Calculated properties

Within DFT (r2SCAN), NaAuSe2 (C2/m) is found to have a density of states within about 0.2 eV of the Fermi energy of 0.088 states/eV per atom.
Within AM05, TiIr (Pm-3m) (at 4 GPa) is found to have a density of states within about 0.2 eV of the Fermi energy of 1.678 states/eV per atom.